| formula | symmetry | system | functional | remark | result |
|---|---|---|---|---|---|
| hydroxylated h-La2O3(0001) (10.0 OH nm⁻²) | - | band of the antisymmetric La-O stretch of O bonded to Hf and three La (mixed with the Hf-O stretch of OH bonded to Hf and two La; skeletal bend at La bonded to eight O; one mode per cell) at the reacting site before the step O-HfCl3* + H2O → O-HfCl2(OH)* + HCl (earlier: HfCl4 binds at O-H and loses Cl as HCl), cell area 1.2 nm² | rev-vdW-DF2 | such values missed their lab check in r2SCAN+rVV10; one of several forms of this termination | harmonic vibrational wavenumber ν̃ 412 cm^-1 |
| amorphous InGaZnO4 with 6.9 OH per nm² | - | band of the O-H stretch of OH bonded to two Zn (one mode per cell) at the reacting site before the step O-H* + SiH3(NiPr2) → O-SiH3* + HNiPr2, 1.2 nm² cell | rev-vdW-DF2 | such values missed their lab check in r2SCAN+rVV10; one small patch, and a learned potential made the glass | harmonic vibrational wavenumber ν̃ 3506 cm^-1 |
| diamond-cubic Ge | Fd-3m | P on Ge's site next to Sb on Ge's site, at the measured lattice, charge 0, C3v symmetry, local vibrational mode: the only one, 2-fold degenerate | RPBE | - | harmonic frequency calculated in the 64-atom host supercell with one k-point 375 cm^-1 |
| bare Mo(110) | - | band of the rock of CH3 bonded to Al and Mo (the higher in wavenumber of 2 such; one mode per cell) at the reacting site after the step AlMe3 → AlMe2* + Me*, 1.1 nm² cell | rev-vdW-DF2 | such values missed their lab check in r2SCAN+rVV10; the product may have lower forms | harmonic vibrational wavenumber ν̃ 629 cm^-1 |
| 4H-SiC(0001), with one OH on each top Si atom | - | band of the bend of OH bonded to Si (mixed with the Si-O stretch of OH bonded to Si; the 4th highest in wavenumber of 4 such; one mode per cell) at the reacting site after the step O-H* + Hf(NMe2)4 → O-Hf(NMe2)3* + HNMe2, 1.0 nm² cell | r²SCAN+rVV10 | an idealized termination; the product may have lower forms | harmonic vibrational wavenumber ν̃ 919 cm^-1; harmonic wavenumber ν̃ of the deuterated analogue (D instead of H) 677 cm^-1 |
| pristine Pt(111) | - | band of the Mo-Cl stretch of Cl bonded to Mo (one mode per cell) at the reacting site after the step MoO2Cl2 → MoO2Cl* + Cl*, cell area 1.1 nm² | r²SCAN+rVV10 | such values missed their lab check in r2SCAN+rVV10; the product may have lower forms | harmonic vibrational wavenumber ν̃ 413 cm^-1 |
| o-HfO2 | Pca21 | defect pair of a C dopant on an O site and a Si dopant on a Hf site, charge +4, at a 4-fold site of O, C1 symmetry, local vibrational mode: the 5th highest of 5 | r2SCAN meta-GGA | its lab check passed, but had no case like this; may lie within the host's longitudinal optical band | ω_harm 813 cm^-1; ω_harm (¹²C → ¹³C at the defect's C) 809 cm^-1; harmonic frequency with the defect's ²⁸Si replaced by ³⁰Si 812 cm^-1; harmonic vibrational frequency with ¹⁸O substituted for ¹⁶O at an O site 1.68 Å from the defect Si atom 797 cm^-1 |
| HfZrO4 | Pc | Si on Hf's site next to interstitial O, polar orthorhombic phase, Hf and Zr in alternate (001) planes, charge +2, at a 4-fold site of O, C1 symmetry, local vibrational mode: the 3rd highest of 5, mainly a stretch of O-O | r2SCAN meta-GGA | its lab check passed, but had no case like this | ω_harm 904 cm^-1; vibrational frequency in the harmonic approximation with both oxygen atoms of the defect as oxygen-18 rather than oxygen-16 879 cm^-1; harmonic vibrational frequency with one ¹⁶O atom 1.47 Å from the defect's O replaced by ¹⁸O 880 cm^-1 |
| pristine Rh(111) | - | band of the Co-C stretch of C bonded to Co, O and three Rh (mixed with the symmetric Rh-C stretch of C bonded to Co, O and three Rh; the higher in wavenumber of 2 such; one mode per cell) at the reacting site after the step CoCp(CO)2 → Co(C5H5)(CO)* + CO*, cell area 1.0 nm² | rev-vdW-DF2 | such values missed their lab check in r2SCAN+rVV10; the product may have lower forms | harmonic vibrational wavenumber ν̃ 513 cm^-1 |
| SiO2(101) (α-cristobalite, 4.9 single silanols/nm²) | - | band of the antisymmetric Mo-Cl stretch of Cl bonded to Mo (one mode per cell) at the reacting site after the step O-MoCl4* + AlEt3 → O-MoEtCl3* + AlEt2Cl (earlier: MoCl5 binds at O-H and loses Cl as HCl), cell area 1.6 nm² | DFT (PBEsol) | such values missed their lab check in r2SCAN+rVV10; another conformer than in r2SCAN+rVV10; the product may have lower forms; less sure, as it couples to atoms that were held | harmonic vibrational wavenumber ν̃ 379 cm^-1 |
| pristine Al(111) | - | band of the antisymmetric C-H stretch of CH3 bonded to Si (the higher in wavenumber of 2 such; 2 modes per cell) at the reacting site after the step SiMe3(NMe2) → SiMe3* + NMe2*, cell area 1.1 nm² | DFT (PBEsol) | such values missed their lab check in r2SCAN+rVV10; the product may have lower forms | intensity-weighted harmonic frequency ΣI_iω_i/ΣI_i 3044 cm^-1 |
| zinc-blende InP | F-43m | P on In's site next to Sn on In's site, charge +1, Cs symmetry, local vibrational mode: the 2nd highest of 11 | HSE06 at r²SCAN's lattice | - | harmonic frequency calculated in the 64-atom host supercell with one k-point 414 cm^-1 |
| H-terminated Si(110) (apart from the reaction site) | - | band of the Si-H stretch of SiH bonded to three Si (the higher in wavenumber of 2 such; one mode per cell) at the reacting site after the step H2O(g) → OH* + H* (at two bonded surface atoms (bare Si and bare Si)), cell area 1.3 nm² | DFT (PBEsol) | the product may have lower forms | harmonic vibrational wavenumber ν̃ 2081 cm^-1 |
| sapphire (Al2O3) | - | defect pair of a C dopant on an Al site and a Ga dopant on an Al site, charge +3, C1 symmetry, local vibrational mode: the highest of 3 | RPBE at r²SCAN's lattice | its lab check passed, but had no case like this | ω_harm 1390 cm^-1 |
| pristine W(110) | - | band of the C-H stretch of CH3 bonded to N (the lower in wavenumber of 2 such; 2 modes per cell) at the reacting site after the step SiMe3(NMe2) → SiMe3* + NMe2*, cell area 1.1 nm² | r²SCAN+rVV10 | such values missed their lab check in r2SCAN+rVV10; the product may have lower forms | intensity-weighted harmonic frequency ΣI_iω_i/ΣI_i 2871 cm^-1; band position with Morse anharmonic correction 2714 cm^-1; harmonic wavenumber ν̃ of the deuterated analogue (D instead of H) 2074 cm^-1 |
| pristine Ir(111) | - | band of the skeletal bend at C bonded to three C and Pt (mixed with the skeletal bend at CH bonded to two C, Ir and Pt; Ir-C stretch of CH2 bonded to C and Ir; the 2nd highest in wavenumber of 3 such; one mode per cell) at the reacting site after the step Pt(MeCp)Me3 → C9H15Pt* + H* (Pt(MeCp)Me3 dissociates at a C-H bond of the ring's methyl), cell area 1.0 nm² | rev-vdW-DF2 | such values missed their lab check in r2SCAN+rVV10; the product may have lower forms | harmonic vibrational wavenumber ν̃ 563 cm^-1 |
| MgO | - | defect pair of an Al dopant on a Mg site and a H interstitial defect, charge 0, Cs symmetry, local vibrational mode: the 3rd highest of 4 | HSE06 at r²SCAN's lattice | - | harmonic frequency calculated in the 78-atom host supercell with one k-point 1496 cm^-1 |
| β-phase Si3N4 (0001) surface with areal densities of 6.0 NH2/nm² and 6.0 NH/nm² | - | band of the Si-N stretch of NH2 bonded to Si (2 modes per cell) at the reacting site after the step N-H* + Mo(NtBu)2(NMe2)2 → N-Mo(NtBu)2(NMe2)* + HNMe2, cell area 1.5 nm² | r²SCAN+rVV10 | such values missed their lab check in r2SCAN+rVV10; the product may have lower forms | intensity-weighted harmonic frequency ΣI_iω_i/ΣI_i 847 cm^-1; harmonic wavenumber ν̃ of the deuterated analogue (D instead of H) 809 cm^-1 |
| otherwise clean Si0.25Ge0.75(001)-2×1 | - | band of the Si-H stretch of SiH bonded to two Ge and Si (one mode per cell) at the reacting site before the step H* + H* → H2(g) (at neighbouring atoms of two dimers in one row (Si-H and Si-H)), cell area 2.5 nm² | rev-vdW-DF2 | - | harmonic vibrational wavenumber ν̃ 2081 cm^-1 |
| diamond (C) | - | C self-interstitial, charge +1, D2 but nearly D2d symmetry, local vibrational mode: the highest of 2, mainly a stretch of C-C | r2SCAN meta-GGA | - | ω_harm 1904 cm^-1; ω_harm (¹²C → ¹³C at the defect's C) 1868 cm^-1; ω_harm (¹²C → ¹³C at one C 1.28 Å from defect C) 1868 cm^-1 |
| pristine Ru(0001) | - | band of the rock of CH3 bonded to C (mixed with the twist of CH2 bonded to C and Zn; the highest in wavenumber of 4 such; one mode per cell) at the reacting site before the step ZnEt* → Zn* + Et* (earlier: ZnEt2 dissociates at its bond to Et), cell area 1.0 nm² | DFT (PBEsol) | such values missed their lab check in r2SCAN+rVV10 | harmonic vibrational wavenumber ν̃ 1187 cm^-1 |
| rhombohedral LaAlO3 | - | defect pair of a Mg dopant on an Al site and a N dopant on an O site, charge +4, C1 symmetry, local vibrational mode: the 3rd highest of 4 found about its light atoms, mostly of atoms other than the defect's N and Mg | HSE06 at r²SCAN's lattice | its lab check passed, but had no case like this | ω_harm 881 cm^-1 |
| bixbyite In2O3 | Ia-3 | defect pair of a Ga dopant on an In site and a Si dopant on an In site, charge +1, C1 symmetry, local vibrational mode: the 2nd highest of 4 found about its light atoms, mainly a stretch of O-Si | r2SCAN meta-GGA | its lab check passed, but had no case like this | ω_harm 761 cm^-1; harmonic frequency with the defect's ²⁸Si replaced by ³⁰Si 753 cm^-1 |
| GaN | - | defect pair of a Li dopant on a Ga site and a P dopant on a N site, charge -2, C3v symmetry, local vibrational mode: the highest of 7, mostly of atoms other than the defect's Li | PBEsol at r²SCAN's lattice | may lie within the host's longitudinal optical band | ω_harm 749 cm^-1 |
| hydroxylated monoclinic ZrO2(001), with 7.5 bridging OH per nm² | - | band of the O-H stretch of weakly hydrogen-bonded OH bonded to two Zr (one mode per cell) at the reacting site after the step O-H* + MoO2Cl2 → O-MoO2Cl* + HCl, 1.1 nm² cell | DFT (PBEsol) | such values missed their lab check in r2SCAN+rVV10; the product may have lower forms | harmonic vibrational wavenumber ν̃ 3533 cm^-1 |
| CaF2 | Fm-3m | O on F's site next to interstitial F, charge 0, C3v symmetry, local vibrational mode: the only one found about its light atoms, mainly a stretch of F-O | HSE06 at r²SCAN's lattice | the ground state's spin is unsure; the defect has a further local mode, which wasn't calculated | ω_harm 957 cm^-1 |
| AlN | - | defect pair of a C dopant on a N site and a H interstitial defect, charge +1, Cs symmetry, local vibrational mode: the highest of 2, mainly a stretch of C-H | RPBE at r²SCAN's lattice | - | ω_harm 2895 cm^-1 |